Calculated properties

Within optB86b-vdW, Zr_Sb (3-fold site) in stibnite Sb2S3 (1 out of 16) (remark: doubtful: it includes the strain energy of another functional's geometry) is found to have a substitutional energy of -2.90 eV.

Within HSE, neutral Si_Pd in CoPdSi (space group P4/nmm) (24-site supercell, all Δμ = 0 relative to the elemental phases) (remark: doubtful: it includes the strain energy of another functional's geometry) is found to have a defect formation enthalpy ΔH_f of 1.13 eV.

Hg substituting for In (site 1 of 2) in Cu2ZnIn2S5 (space group P1) (1 in 8) was studied in r2SCAN+D3(BJ)-ATM+SOC, where its substitutional energy equals 1.52 eV.

Within r²SCAN, neutral K_i in KLiHgF6 (space group P312) (27-atom host supercell) (remark: doubtful: the average over energy may be far from the value at the Fermi level itself, and can even change the other way) is found to have an electronic DOS in a window of about ±0.4 eV centered on the Fermi energy of 0.575 states/eV per atom.